## VSi2 in P6222, free-standing 0.65 nm diameter [2-1-10] nanowire, 12 atoms per repeat, as V4Si8
DFT-r2SCAN results
remark: not checked against measurements; partly reconstructed from the ideal cut; magnetic here, unlike the bulk, perhaps spuriously
formation energy per atom relative to the parent bulk crystal at 0 K: 1.018 eV atom⁻¹
energy relative to bulk, normalised to the nominal surface area (T = 0 K): 2.12 J m⁻²

## hexagonal Pd2Si in P-62m, freestanding 0.9 nm (0001) film, 5 atomic layers, both surfaces Pd/Si-terminated and cleaved 1.75 Å above the next Pd/Si layer
RPBE on rescaled r2SCAN geometries results
remark: not checked against measurements
energy ΔE above the bulk crystal at T = 0 K with diamond-phase Si as the reservoir for atoms in excess of stoichiometry: 0.218 eV atom⁻¹
excess energy per unit nominal surface area at 0 K with diamond-structure silicon as the reference for surplus atoms: 1.08 J m⁻²

## hexagonal Ru in P6_3/mmc, freestanding 1.07 nm (0001) film, 5-atomic-layer-thick film
DFT-r2SCAN results
remark: not checked against measurements
formation energy per atom relative to the parent bulk crystal at 0 K: 0.452 eV atom⁻¹
energy relative to bulk, normalised to the nominal surface area (T = 0 K): 2.85 J m⁻²

## Cu in Fm-3m, free-standing 1.57 nm diameter [110] nanowire, 43 atoms per repeat
RPBE on rescaled r2SCAN geometries results
remark: not checked against measurements
formation energy per atom relative to the parent bulk crystal at 0 K: 0.234 eV atom⁻¹
energy relative to bulk, normalised to the nominal surface area (T = 0 K): 1.22 J m⁻²

## orthorhombic TiSi2 in Cmcm, freestanding 0.46 nm (110) film, 8-layer slab, Si-terminated on both sides, outermost Si–Si interlayer spacing 0.40 Å before relaxation
PBEsol on rescaled r2SCAN geometries results
remark: not checked against measurements
energy ΔE above the bulk crystal at T = 0 K with diamond-phase Si as the reservoir for atoms in excess of stoichiometry: 0.713 eV atom⁻¹
excess energy per unit nominal surface area at 0 K with diamond-structure silicon as the reference for surplus atoms: 1.86 J m⁻²

## cubic Al in Fm-3m, freestanding NW (wire axis ∥ [100], D = 0.87 nm), 15 atoms per unit cell
RPBE on rescaled r2SCAN geometries results
remark: not checked against measurements
formation energy per atom relative to the parent bulk crystal at 0 K: 0.473 eV atom⁻¹
energy relative to bulk, normalised to the nominal surface area (T = 0 K): 1.00 J m⁻²

## tetragonal MoSi2 in I4/mmm, freestanding 1.17 nm (001) film, 9 atomic planes, both surfaces ending in Si 1.29 Å above the adjacent Mo plane as cut
RPBE on rescaled r2SCAN geometries results
remark: not checked against measurements
formation energy per atom relative to the parent bulk crystal at 0 K: 0.314 eV atom⁻¹
energy relative to bulk, normalised to the nominal surface area (T = 0 K): 2.17 J m⁻²

## tetragonal NbP in I4_1md, freestanding 0.5 nm (100) film, 3-atomic-layer-thick film
RPBE on rescaled r2SCAN geometries results
remark: not checked against measurements
formation energy per atom relative to the parent bulk crystal at 0 K: 0.980 eV atom⁻¹
energy relative to bulk, normalised to the nominal surface area (T = 0 K): 2.43 J m⁻²

## tetragonal AlTi in P4/mmm, freestanding 0.7 nm (110) film, 5 atomic layers thick, Al-terminated on both sides, indices refer to the four-atom unit cell
RPBE on rescaled r2SCAN geometries results
remark: not checked against measurements
energy ΔE above the bulk crystal at T = 0 K with Al metal as the reservoir for atoms in excess of stoichiometry: 0.340 eV atom⁻¹
excess energy per unit nominal surface area at 0 K with metallic aluminum as the reference for surplus atoms: 1.17 J m⁻²

## cubic W in Im-3m, freestanding NW (wire axis ∥ [111], D = 1.19 nm), 19 atoms per unit cell
RPBE on rescaled r2SCAN geometries results
remark: not checked against measurements
formation energy per atom relative to the parent bulk crystal at 0 K: 1.128 eV atom⁻¹
energy relative to bulk, normalised to the nominal surface area (T = 0 K): 3.30 J m⁻²

## IrSi in Pnma, free-standing 0.95 nm diameter [100] nanowire, 28 atoms per repeat, as Ir14Si14
PBEsol on rescaled r2SCAN geometries results
remark: not checked against measurements
formation energy per atom relative to the parent bulk crystal at 0 K: 0.830 eV atom⁻¹
energy relative to bulk, normalised to the nominal surface area (T = 0 K): 2.25 J m⁻²

## cubic Mo in Im-3m, freestanding 0.47 nm (100) film, 3-atomic-layer-thick film
PBEsol on rescaled r2SCAN geometries results
remark: not checked against measurements
formation energy per atom relative to the parent bulk crystal at 0 K: 1.541 eV atom⁻¹
energy relative to bulk, normalised to the nominal surface area (T = 0 K): 3.78 J m⁻²

## cubic Co in Fm-3m, freestanding 1.21 nm (100) film, 7-atomic-layer-thick film
r2SCAN on rescaled PBEsol geometries results
remark: not checked against measurements
formation energy per atom relative to the parent bulk crystal at 0 K: 0.268 eV atom⁻¹
energy relative to bulk, normalised to the nominal surface area (T = 0 K): 2.44 J m⁻²

## cubic TiN in Fm-3m, freestanding NW (wire axis ∥ [100], D = 0.48 nm), 8-atom Ti4N4 repeat unit
RPBE on rescaled r2SCAN geometries results
remark: not checked against measurements
formation energy per atom relative to the parent bulk crystal at 0 K: 0.808 eV atom⁻¹
energy relative to bulk, normalised to the nominal surface area (T = 0 K): 1.60 J m⁻²

## cubic Nb in Im-3m, freestanding 2.99 nm (100) film, 18-atomic-layer-thick film
PBEsol on rescaled r2SCAN geometries results
remark: not checked against measurements
formation energy per atom relative to the parent bulk crystal at 0 K: 0.193 eV atom⁻¹
energy relative to bulk, normalised to the nominal surface area (T = 0 K): 2.58 J m⁻²

## tetragonal Al2Cu in I4/mcm, freestanding NW (wire axis ∥ [001], D = 0.65 nm), 11-atom Al7Cu4 repeat unit
RPBE on rescaled r2SCAN geometries results
remark: not checked against measurements; partly reconstructed from the ideal cut
energy ΔE above the bulk crystal at T = 0 K with Cu metal as the reservoir for atoms in excess of stoichiometry: 0.664 eV atom⁻¹
excess energy per unit nominal surface area at 0 K with metallic copper as the reference for surplus atoms: 1.15 J m⁻²